DFT results

compound  symmetry  case  method  result
iron nickel boride (Fe$_{3}$NiB$_{2}$)  Fmm2, #42  shear strain of +3.38% between the [001] and [100] directions  LDA  density of states within about 0.2 eV of the Fermi level 0.989 states/eV per atom; spin polarisation near the Fermi level -21.35 %; largest spin moment on one atom 1.753 μB
Ti2Mo3Co3  Amm2  -  PBE  density of states within about 0.2 eV of the Fermi level 1.365 states/eV per atom
niobium aluminum nitride (NbAlN)  P4/nmm, #129  -  r2SCAN  density of states within about 0.2 eV of the Fermi level 0.349 states/eV per atom
beta-ZrSi  Cmcm  -0.75% biaxial strain in the (010) plane  PBE  density of states within about 0.2 eV of the Fermi level 0.278 states/eV per atom; energy relative to the unstrained cell 2.088 meV/atom; mean in-plane stress, positive in tension -2.555 GPa
TaVSe2Te2  P-6m2  on the lattice of TaNbSe2Te2  PBE  density of states within about 0.2 eV of the Fermi level 0.917 states/eV per atom; spin polarisation near the Fermi level -19.64 %; largest spin moment on one atom 0.799 μB
BaHfAl$_{4}$ intermetallic  F$\bar{4}$3m, #216  +2% equibiaxial strain in (111)  LAK  density of states within about 0.2 eV of the Fermi level 0.636 states/eV per atom
BaGa$_{2}$Al$_{2}$ intermetallic  Imm2, #44  -  PBEsol+D3(BJ)  density of states within about 0.2 eV of the Fermi level 0.252 states/eV per atom
CoAg$_{2}$Cu intermetallic  Pmm2, #25  under an applied pressure of 9 GPa  WC  density of states within about 0.2 eV of the Fermi level 0.889 states/eV per atom; spin polarisation near the Fermi level -64.83 %; largest spin moment on one atom 1.575 μB
Fe2CuNi5  Pmmm  -0.5% biaxial strain in the (001) plane  RPBE  density of states within about 0.2 eV of the Fermi level 0.720 states/eV per atom; spin polarisation near the Fermi level -51.45 %; largest spin moment on one atom 2.944 μB
ReWS$_{2}$Se$_{2}$  P3m1, #156  -  PBE  density of states within about 0.2 eV of the Fermi level 0.486 states/eV per atom
HfZr$_{2}$CN$_{2}$  I4mm, #107  +2.4% equibiaxial strain in (001)  PW91  density of states within about 0.2 eV of the Fermi level 0.287 states/eV per atom; energy relative to the unstrained cell 24.42 meV/atom; mean in-plane stress, positive in tension 12.02 GPa
NbVC  P3m1  -  r2SCAN  density of states within about 0.2 eV of the Fermi level 0.396 states/eV per atom; mean Fermi velocity 2.514 10⁵ m/s